{"compound": "LuNbO4", "space_group": "P2_1/c", "method": "DFT (r2SCAN)", "mean distance from the Lu site to its 6 nearest neighbours [Å]": 2.213}